Compound; Symmetry; Case; Functional; Remark; Result
the intermediate in the aqueous oxidation of the Si-Si bond of Si(OH)3-SiH3 (a cluster model of silicon) by H2O2; -; "1 further explicit water, etchant at 1 mol/L, multistep oxidation; at this point: adduct"; B3LYP-D4/C-PCM; -; Si-Si bond distance (bond to the leaving group) 2.351 angstrom
bond-breaking step NH₃* → NH₂* + H* on chlorine-precovered molybdenum (110), 8.9 Cl nm⁻²; -; surface cell area 1.12 nm²; rev-vdW-DF2; "this method missed its lab check on clean surfaces' barriers; the layer rearranges into a higher form than its reference, and a lower one may exist; the barrier may be too high, as the path starts above the reactants' lowest state"; "Ea from the adsorbed reactant 1.20 eV; ETS − E(separately adsorbed products) 1.19 eV"
beta-gallium sesquioxide; -; Te-on-O substitution (TeO), O sublattice position coordinated by 3 Ga atoms, mean separation 1.91 Å, total spin magnetization 1 μB (charge state +5), 0 μB (charge state +4); DD-r2SCAN; "it has rearranged away from the named sites; one charge is never the lowest (negative U); the same atoms are lower as another defect; an unsure charge correction"; "ΔQ (+5/+4) 4.97 amu^½ Å; largest single-atom relaxation between charge states +5 and +4 0.39 angstrom"
CoSi2; Fm-3m; fluorite-type structure, in uniaxial strain normal to (110), lateral lattice held; DFT-r2SCAN; -; "Cauchy stress at 1.2% tensile strain 3.73 GPa; Cauchy stress at 3% tensile strain 9.08 GPa; Cauchy stress at 6% tensile strain 17.1 GPa; Cauchy stress at 9% tensile strain 23.5 GPa; Cauchy stress at 12% tensile strain 28.0 GPa"
amorphous SiO2 with 4.1 OH per nm²; -; "MoO2Cl2 adsorbed on a full inhibitor layer of butylphosphonic acid (bound by BuPO3H2 + OH* → PC4H10O3* + H2O; 3.4 per nm²), less one molecule per cell,, 1.45 nm² cell"; transition-state theory on optB88-vdW//r2SCAN+rVV10; "not checked against measurements; one patch of a glass that a learned potential made; the slab has a lower form; with estimated vibrations"; "Arrhenius activation energy Ea,des for desorption of the intact molecule, T = 400 °C 1.18 eV; log10(k_des/s⁻¹) for molecular desorption at 250 °C 5.9; log10(k_des/s⁻¹) for molecular desorption at 400 °C 8.4; log10(k_des/s⁻¹) for molecular desorption at 550 °C 10.0"
amorphous InGaZnO4; -; "In atom (bonded to 5 O; to 6 O without the defect; 2.45 Å from the defect) at an O vacancy holding one H (charge +1; as H on metal; the missing O was bonded to 1 In, 1 Ga and 2 Zn; nearest metals Ga at 1.9 Å, Zn at 2.3 Å, Zn at 2.4 Å, In at 2.5 Å and Zn at 3.2 Å)"; DFT-r2SCAN; "not checked against measurements; a learned potential made the glass; without the cell's charged background, about 0.2 eV higher per unit of positive charge; with the core hole its sign may differ"; "initial-state contribution to the In 1s binding energy shift from the average over In atoms in the defect-free film 0.13 eV; initial-state ΔBE(In 1s) vs. the same atom without the defect 0.19 eV"
unimolecular decomposition of C₄F₁₀(g) to CF₃CFCF₂CF₃(g) and F(g); -; parent molecule: decafluorobutane; ωB97M-V//ωB97X-D3(BJ); not checked against measurements; bond dissociation energy at 0 K 4.91 eV
the reaction 1/2 Al(CH3)3(g) + 1/2 [RhCl3]2(g) → Rh(s) + 1/2 AlCl3(g) + 3/2 CH3Cl(g); -; -; ωB97M(2) with measured sublimation enthalpies; the same calculation in ωB97M-V missed its lab check; reaction enthalpy ΔH at T = 298 K -3.35 eV
bare (100) face of TiN; -; "reaction C2H3O2* → CH3* + CO2 at a full inhibitor layer of acetic acid (bound by AcOH → C2H3O2* + ½ H2; 5.6 per nm²), 1.78 nm² supercell"; r2SCAN+rVV10; this method missed its lab check on layers' densities and losses; "ΔE_rxn to the adsorbed products 2.22 eV; ΔE_rxn to the separated products 2.84 eV; by-product desorption energy 0.62 eV"
wurtzite-structure Al₀.₇₅Sc₀.₂₅N containing 8.33 at.% magnesium and 8.33 at.% titanium relative to total cations; -; fully relaxed, single Al₂₈Sc₁₂Ti₄Mg₄N₄₈ SQS, single domain; DFT-HSE06; not checked against measurements; "piezoelectric stress constant e33 2.56 C/m²; piezoelectric stress constant e31 -0.67 C/m²; piezoelectric stress constant e15 -0.21 C/m²; substrate-clamped piezoelectric coefficient (e31,f) -2.35 C/m²"
amorphous Si3N4 with 4.3 NH2 and 4.3 NH per nm²; -; "H2O adsorbed on a full inhibitor layer of benzenethiol (bound by PhSH + NH2* → C6H5S* + NH3; 3.4 per nm²), 1.16 nm² cell"; optB88-vdW//r2SCAN+rVV10; "r2SCAN+rVV10 missed its lab check on layers' densities and losses; one patch of a glass that a learned potential made; the slab has a lower form"; energy of molecular adsorption, with negative values meaning bound -0.32 eV
amorphous In-Ga-Zn-O (In:Ga:Zn = 2:2:1); -; "O atom (bonded to 2 In and 1 Zn; 3.58 Å from the defect) at interstitial H (charge -1; as a hydroxyl; nearest metals Ga at 2.3 Å, Ga at 2.8 Å, In at 2.9 Å, Zn at 2.9 Å and In at 3.3 Å)"; DFT-r2SCAN; "not checked against measurements; a learned potential made the glass; metals trap two of the electrons, and in HSE06 such forms are almost never as stable as charge +1; includes a lasting rearrangement of the glass; without the cell's charged background, about 0.2 eV higher per unit of positive charge; with the core hole its sign may differ"; "initial-state contribution to the O 1s binding energy shift from the average over O atoms in the defect-free film -0.66 eV; initial-state ΔBE(O 1s) vs. the same atom without the defect -0.55 eV"
regular O atom near the a-Al₂O₃/a-In₃GaZn₂O₈ interface; -; 1.1 Å into the amorphous In3GaZn2O8 from interface 1, total charge +1, reaction: O-H → H on another O, sought towards the channel's middle; HISS + transition-state theory with a kT/h prefactor; "one path at one site in one model; may include a change elsewhere in the stack; not checked against measurements"; "common logarithm of the forward rate coefficient in s⁻¹, with zero-point correction, at 125 °C -11.2; common logarithm of the forward rate coefficient in s⁻¹, with zero-point correction, at 400 °C -1.1; log10 of the ZPE-corrected reverse rate constant in s⁻¹ at 125 °C 7.2; log10 of the ZPE-corrected reverse rate constant in s⁻¹ at 400 °C 9.8"
bare copper(111); -; "(cyclopentadienyl)tris(dimethylamido)hafnium adsorbed on a full inhibitor layer of methanesulfonic acid (bound by MeSO3H → CH3SO3* + ½ H2; 5.4 per nm²), 1.48 nm² supercell"; transition-state theory on r2SCAN+rVV10; "not checked against measurements; the reference layer relaxed to a lower form; with estimated vibrations"; log10(k_des/s⁻¹) for molecular desorption at 150 °C 11.6
gas-phase reaction Ru(chd)(CO)3 → Ru(chd)(CO)2 + CO; -; chd: 1,3-cyclohexadiene; a collision-limit estimate on ωB97M(2)//PBE0-D3(BJ); not checked against measurements; "log10 k∞ (s⁻¹), upper bound, 200 °C -0.6; log10 k∞ (s⁻¹), upper bound, 300 °C 2.7; log10 k∞ (s⁻¹), upper bound, 400 °C 5.0"
conversion of the ring substituent C(CH₃)₂ to C(CH₂)(CH₃) in adsorbed cyclo[C(C(CH₃)₂)CHCHC(CH₃)CHCH], with release of H* onto Ru(0001); -; -; harmonic transition-state theory on r2SCAN+rVV10//rev-vdW-DF2; the same calculation in rev-vdW-DF2 missed its lab check on barriers; "log10(k1/s⁻¹), forward step, T = 200 °C 7.0; log10(k1/s⁻¹), forward step, T = 300 °C 8.1; log10(k1/s⁻¹), forward step, T = 400 °C 8.9; base-10 logarithm of the per-site reverse rate constant in s⁻¹ at 300 °C and unit coverages 2.1"
amorphous In-Ga-Zn-O (In:Ga:Zn = 4:2:3); -; "In atom (bonded to 5 O; 3.18 Å from the defect) at interstitial H (charge -1; as H on metal; nearest metals Zn at 1.7 Å, Zn at 1.8 Å, In at 2.4 Å, In at 3.2 Å and Ga at 3.2 Å)"; DFT-r2SCAN; "such values missed their lab check, which had only other elements; a learned potential made the glass; usually not the lowest form at this charge; includes a lasting rearrangement of the glass"; "¹¹⁵In NQCC (C_Q) 158 MHz; quadrupole asymmetry parameter η 0.70"
copper dialuminide; I4/mcm; ideal stoichiometry; PBEsol + transition-state theory with r2SCAN vibrations; "the same calculation in r2SCAN missed its lab check on diffusion in compounds; a lower path may exist"; "Ea of Cu net-transport diffusivity (not tracer) at 300 °C, ⊥ c 2.26 eV; log10 D of Cu (D in cm²/s, net transport, not tracer) at 100 °C, perpendicular to the c axis -30.4; log10 D of Cu (D in cm²/s, net transport, not tracer) at 300 °C, perpendicular to the c axis -19.8; log10 D of Cu (D in cm²/s, net transport, not tracer) at 400 °C, perpendicular to the c axis -16.8"
SiH2(NHtBu)2 adsorbed on hydroxylated hexagonal La2O3(0001), with 10.0 OH per nm²; -; non-dissociative adsorption, θ = 0.83 nm⁻²; ωB97M-V//r2SCAN+rVV10; "not checked against measurements; one of several forms of this termination; the surface is metastable, as it has a lower form; a bond of the surface opens"; ΔE_ads (negative means binding) -1.24 eV
bare Si(100), with buckled dimers (p(2×2)); -; "B atom (in C2H6B; bonded to 2 C, and to Si of the surface) of reacted BMe3 (split into C2H6B (on Si) and CH3 (on Si)), coverage 0.85 per nm²"; r2SCAN on r2SCAN+rVV10 geometries; other products may be lower; Bader charge on B in the ground state 0.92 e
the gas-phase dissociative ionization e⁻ + SiH3(NH2) → SiH3⁺ + NH2 + 2 e⁻; -; -; ωB97M-V//ωB97X-D3(BJ); not checked against measurements; thermochemical threshold at 0 K 12.37 eV
Ne/1H-TaS₂ (one Ne atom, pristine free-standing monolayer); -; activated complex for permeation; rev-vdW-DF2; -; "frozen-sheet ν̃_harm of the highest guest mode 446 cm^-1; ω_harm of the guest (2nd highest mode, fixed sheet) 445 cm^-1; real wavenumber along the path with the sheet held still 139 cm-1"
rs-ZnO with 50 cation% Mg; -; zero stress, one Zn₂₄Mg₂₄O₄₈ special quasirandom structure (SQS); HSE06 on r2SCAN+rVV10 geometries; the same calculation in r2SCAN+rVV10 missed its lab check; energy above the wurtzite phase 41.2 meV per formula unit
initially bare (110)-oriented InP after a surface uptake of 4.1 × 10¹⁴ HCl/cm²; -; 1.47 nm² surface cell; r2SCAN+rVV10; -; "mean QTAIM (Bader) atomic charge of added H bonded to 1 P -0.43 e; mean H-P bond length for added H bonded to 1 P 1.413 angstrom"
dissociation step *CNH₂ → *NH₂ + *C on the (111) facet of Ir; -; -; harmonic transition-state theory on optB88-vdW//rev-vdW-DF2; the same calculation in rev-vdW-DF2 missed its lab check on barriers; "log10(k1/s⁻¹), forward step, T = 200 °C -6.3; log10(k1/s⁻¹), forward step, T = 300 °C -3.0; log10(k1/s⁻¹), forward step, T = 400 °C -0.7; base-10 logarithm of the per-site reverse rate constant in s⁻¹ at 300 °C and unit coverages 2.1"
Al substituting for W in free-standing monolayer 2H-WS₂; -; -; r2SCAN+rVV10; such values missed their lab check; "transition level ε(+/0) measured from the VBM -0.05 eV; transition level ε(+/0) measured down from the CBM 2.03 eV; ε(+1/0) vs. vacuum -6.01 eV; transition level ε(0/−) measured from the VBM 1.08 eV; transition level ε(0/−) measured down from the CBM 0.89 eV; ε(0/-1) vs. vacuum -4.87 eV"
amorphous indium gallium oxide with an atomic In:Ga ratio of 1:1; -; In atom (bonded to 6 O at 2.05 to 2.25 Å), pristine structure from quench run 1; r2SCAN with semicore states; "such values missed their lab check, which had only other elements; a learned potential made the glass"; ¹¹⁵In NQCC (C_Q) -264 MHz
Pca2₁ Hf₀.₅Zr₀.₅O₂ with 6.25% Gd on cation sites, compensated by vacancies on 1.56% of O sites; -; film orientation (111), biaxial strain -1%, one Hf₁₅Zr₁₅Gd₂O₆₃ SQS, switching path: uniform, polar ↔ spacer layer swap; DFT-r2SCAN; "the same calculation in r2SCAN+rVV10 missed its lab check; real films switch at far lower fields"; "forward intrinsic coercive field (maximum-slope estimate from the switching path) 10.3 MV/cm; intrinsic coercive field for backward switching, from the steepest slope of the energy path 7.6 MV/cm"
hydroxylated monoclinic-phase HfO₂ (1̄11), OH site density 2.3 per nm² terminal plus 2.3 per nm² bridging; -; "reaction O-Hf(NEtMe)3* → O-HfH(NEtMe)2* + MeN=CHMe (β-hydride elimination; following O-H* + Hf(NEtMe)4 → O-Hf(NEtMe)3* + HNEtMe; the grafted Hf is bonded to two O of the surface), 1.31 nm² surface cell"; r2SCAN+rVV10; -; "Bader charge of the reacting Hf atom at the transition state 2.47 e; Bader charge of the reacting C atom at the transition state 0.72 e; Bader charge of the reacting N atom at the transition state -1.32 e; Bader charge of the reacting H atom at the transition state -0.55 e"
scandium trialuminide; Pm3̄m; free-standing 0.71 nm thick (111) film, thickness: 3 atomic layers, top-side adsorbate: ordered H at 3.5 atoms/nm², temperature: 300 K, transport direction: [101̄]; RPBE on rescaled r2SCAN geometries; not checked against measurements; "G_ball/W (ΔEF = -0.2 eV) 3.97 G₀/nm; G_ball/W (ΔEF = -0.1 eV) 3.50 G₀/nm; G_ball/W (ΔEF = +0.1 eV) 3.36 G₀/nm; G_ball/W (ΔEF = +0.2 eV) 4.23 G₀/nm"
clean (101̄0) face of ZnO in the wurtzite structure; -; etch step HBr(g) → Br (on 1 Zn) + H (on 1 O) (HBr splitting its H-Br bond, starting over Zn and O), 1.34 nm² surface cell; RPBE//r2SCAN+rVV10; not checked against measurements; "reaction energy from separated reactants to product -1.75 eV; energy of the same dissociation (from the separated reactants to its lowest product found, which may be bonded otherwise than in the equation) -1.83 eV"
OH⁻-induced Si–H bond rupture in SiH(SiH₃)₂-H (a molecular model of silicon) in aqueous media; -; 1 further explicit water, etchant at 1 mol/L, associative path; r2SCAN-D4/SMD//B3LYP-D4; "this method missed its lab check; with so few waters the separated reactants lie too high, so the etchant seems too reactive"; "Δ‡G at 25 °C (greatest increase from the reactants or any preceding local minimum) 38.9 kJ mol⁻¹; per-bond log10 TST rate (rate in s⁻¹) for 1 M etchant at T = 25 °C 6.0"